Calculated properties

Q: What does PET-OMAD-S (machine-learned potential) give for cubic Sc2La in No. 227?
A: The volume is 29.3 Å³/atom.

Task: estimate the GLLB-SC result for Cs2SrV4O12 in P4/mmm (-3% uniaxial strain along [001]).
Answer: calculated smallest direct gap 4.367 eV

Task: estimate the rev-vdW-DF2 result for monoclinic MnMoAs2Cl2 in No. 8.
Answer: calculated band gap 0.00 eV

Q: What does DFT (PBE) give for TaTe4 in P4/mcc?
A: The shear modulus (Hill average) is 20.12 GPa, the Young's modulus (Hill average) is 50.15 GPa, the elastic constant C11 is 71.20 GPa, the elastic constant C12 is 16.34 GPa, the elastic constant C13 is 8.81 GPa and the elastic constant C33 is 86.25 GPa.

Q: What does DFT (PBEsol) give for rhombohedral Sn5C3Ge2 in No. 160 (at 2.5 GPa)?
A: The density of states within about 0.2 eV of the Fermi level is 0.247 states/eV per atom.

Task: estimate the DFT (PBEsol) result for HgCd3S2Se2 in P3m1 (+3% biaxial strain in the (0001) plane).
Answer: lowest optical phonon at the zone centre (negative if imaginary) 23.76 cm⁻¹

Q: What does MEAM (force field) give for SiC7 in P-43m (+2.4% biaxial strain in the (001) plane)?
A: The lowest optical phonon at the zone centre (negative if imaginary) is 489.2 cm⁻¹.

Task: estimate the DFT (PBEsol) result for monoclinic ordered AlP0.5As0.5 in No. 8.
Answer: hole mass (harmonic mean over directions) 0.287 m_e, shear modulus (Hill average) 42.52 GPa, Young's modulus (Hill average) 108.2 GPa, Poisson's ratio (Hill average) 0.273 and Vickers hardness (empirical estimate) 6.421 GPa

Q: What does DFT (PBE) give for RbC8 in P6/mmm (-1% biaxial strain in the (0001) plane)?
A: The density of states within about 0.2 eV of the Fermi level is 0.234 states/eV per atom and the mean in-plane stress, positive in tension is -6.487 GPa.

Q: What does DFT (PBE) give for cubic ordered Sn0.5Ge2.5N4 in No. 216 (+0.8% uniaxial strain along [001]) (remark: doubtful)?
A: The hole mass (harmonic mean over directions) is 0.958 m_e.

Q: What does hybrid DFT (HSE06) give for orthorhombic GaB2N2P in No. 38?
A: The calculated band gap is 1.61 eV.

Q: What does DFT (r2SCAN) give for tetragonal ordered Ba0.5Sr0.5PbO3 in No. 123 (remark: doubtful: it includes the strain energy of another functional's geometry)?
A: The formation energy is -1.89 eV/atom.

Task: estimate the PBE+U result for EuCo12B6 in R-3m.
Answer: formation energy -0.29 eV/atom

Task: estimate the rSCAN result for tetragonal HfWO4 in No. 123 (+1% biaxial strain in the (110) plane).
Answer: density of states within about 0.2 eV of the Fermi level 0.684 states/eV per atom

Task: estimate the PBE0@PBE result for a nanosheet of bismuth telluride (-0.5% biaxial strain in its plane).
Answer: electron affinity 3.84 eV

Task: estimate the SevenNet-0 (machine-learned potential) result for 1T-ZrSe2 in P-3m1 (remark: doubtful: it includes the strain energy of another functional's geometry).
Answer: energy relative to the P42/nmc structure -151.4 meV/atom